Task: estimate the PET-MAD (a learned potential) result for a (11-23) grain boundary in Ru with S in hole 3.
Answer: E_seg per defect -1.81 eV, grain boundary energy (GBE) 0.576 J/m2 and excess volume per unit grain boundary area 0.579 Å

Task: estimate the a tunnelling model on r2SCAN (VASP, relaxed, force limit: 0.01) result for the in-film S-on-Si substitution with 5 Ti and 1 Si neighbours at the a-Ti0.50Si0.50-on-Si contact (site 2, wide sample 8).
Answer: log10(ρc [Ω·cm²]) -9.11

Q: What does PET-MAD (a learned potential) give for the O–Si⁴⁺–O migration pathway of carbon around site 30 at the interface between Si(001) and SiO2 (model A, Si–O–Si angles of 161° and 154°)?
A: The ΔE of the hop is -0.367 eV and the migration energy barrier is 1.57 eV.

Task: estimate the r²SCAN result for a Σ13(320) Mo grain boundary with S substituted at the tight site.
Answer: E_seg per defect -2.46 eV, excess volume per unit grain boundary area 0.464 Å and specific GB resistivity γ 0.8466 fΩ m²